According to MVS, SnAu2SrSe2S2 (space group No. 5) has a mh* (harmonic average over directions) of 0.465 m_e.
At the HLE17 level, SnHgSe2 (space group R3m) (remark: doubtful) shows a mh* (harmonic average over directions) of 2.399 m_e.
According to PBEsol, Y2Se3 (space group No. 167) has a mh* (harmonic average over directions) of 0.414 m_e, a Voigt–Reuss–Hill shear modulus of 20.04 GPa, a VRH Young's modulus of 54.46 GPa, a C11 of 89.41 GPa, a C12 of 56.78 GPa and a C13 of 50.19 GPa.
At the r²SCAN level, Sr3SeTe2 (space group No. 164) shows a mh* (harmonic average over directions) of 0.431 m_e.
At the optPBE-vdW level, AlZn2AgSe4 (space group No. 42) shows a mh* (harmonic average over directions) of 0.277 m_e.
At the LDA level, a sheet of Ga3InTeSe3 (space group No. 8) (1 layer) shows a mh* (harmonic average over directions) of 0.222 m_e.
At the r²SCAN+D3(BJ) level, a sheet of Sb2SeTe2 (space group No. 12) (1 layer) shows a mh* (harmonic average over directions) of 0.222 m_e.
According to PBEsol, Al3AsSb2 (space group No. 119) has a mh* (harmonic average over directions) of 0.186 m_e, a Voigt–Reuss–Hill shear modulus of 31.58 GPa, a VRH Young's modulus of 80.35 GPa, a C11 of 107.4 GPa and a C12 of 25.42 GPa.
According to PBEsol, AlAgO2 (space group No. 194) (remark: doubtful) has a mh* (harmonic average over directions) of 3.018 m_e.
According to SG4, Y2Ba2TeSe3H2 (space group No. 69) has a mh* (harmonic average over directions) of 0.318 m_e and a mixing energy relative to BaYSe2H and BaYTe2H in the P4/mmm structure of 12.34 meV per atom.
At the r²SCAN level, HgCd4S3Se2 (space group No. 44) shows a mh* (harmonic average over directions) of 0.250 m_e.
According to AM05, AgNa2Cl3 (space group No. 139) has a mh* (harmonic average over directions) of 0.756 m_e, a Voigt–Reuss–Hill shear modulus of 12.44 GPa, a VRH Young's modulus of 32.53 GPa, a C11 of 43.51 GPa and a C12 of 23.98 GPa.
According to PBEsol, CdAt2 (space group No. 43) has a mh* (harmonic average over directions) of 0.383 m_e.
According to r²SCAN+D3(BJ), ZrSe2 (space group No. 186) has a mh* (harmonic average over directions) of 0.354 m_e.
According to r²SCAN+rVV10, SnGeSTe (space group No. 6) has a mh* (harmonic average over directions) of 0.265 m_e.
At the GAM level, Au2RbAsS4 (space group No. 23) shows a mh* (harmonic average over directions) of 0.936 m_e, a Voigt–Reuss–Hill shear modulus of 6.03 GPa, a VRH Young's modulus of 16.08 GPa, a VRH Poisson's ratio of 0.334 and a polycrystalline P-wave velocity of 2.241 km s⁻¹.
According to TASK, Ca2SCl2 (space group No. 166) (remark: doubtful) has a mh* (harmonic average over directions) of 1.210 m_e.
At the r²SCAN level, Sc4KCs3Te8 (space group No. 44) shows a mh* (harmonic average over directions) of 0.378 m_e and a mixing energy relative to CsScTe2 and KScTe2 in the P63/mmc structure of 6.122 meV per atom.
At the r²SCAN level, Pb4SSe2Te (space group No. 160) (remark: doubtful) shows a mh* (harmonic average over directions) of 0.140 m_e.
According to r²SCAN+SOC, YSbS3 (space group No. 11) has a mh* (harmonic average over directions) of 0.708 m_e.
At the WC level, Zr3Pd3GeSi2 (space group Imm2) shows a mh* (harmonic average over directions) of 0.574 m_e.
At the optB88-vdW level, a sheet of TaNaOCl4 (space group No. 12) (1 layer) (remark: doubtful) shows a mh* (harmonic average over directions) of 1.945 m_e.
According to r²SCAN, Cu4Ac4O4SeS3 (space group No. 107) has a mh* (harmonic average over directions) of 0.804 m_e.
According to LDA, MgCa2S3 (space group No. 71) has a mh* (harmonic average over directions) of 0.486 m_e.
According to r²SCAN, HgCs4P2 (space group No. 166) has a mh* (harmonic average over directions) of 1.256 m_e.
According to mBJ, CuAuB2S4 (space group P1) has a mh* (harmonic average over directions) of 1.358 m_e.
According to PBEsol, SnCuInS3 (space group No. 40) has a mh* (harmonic average over directions) of 1.101 m_e and a median optical transition energy of 2.962 eV.
According to rVV10, a sheet of MoReS4 (space group Pm) (2 layers) (remark: doubtful: the gap is so narrow that the bands may be inverted) has a mh* (harmonic average over directions) of 0.906 m_e.
According to PBEsol, PdFr2H6 (space group No. 225) has a mh* (harmonic average over directions) of 1.500 m_e, a Voigt–Reuss–Hill shear modulus of 5.11 GPa, a VRH Young's modulus of 13.58 GPa, a C11 of 20.00 GPa and a C12 of 9.62 GPa.
At the PBEsol level, AgTl2Rb3O2S (space group No. 115) (remark: doubtful) shows a mh* (harmonic average over directions) of 0.644 m_e.
At the LDA level, Li4Si2Se5S (space group No. 8) shows a mh* (harmonic average over directions) of 0.976 m_e and a mixing energy relative to Li2SiS3 and Li2SiSe3 in the Cmc21 structure of 3.440 meV per atom.
According to r²SCAN+rVV10, a sheet of PbGeI4 (space group No. 12) (1 layer) (remark: doubtful) has a mh* (harmonic average over directions) of 0.955 m_e.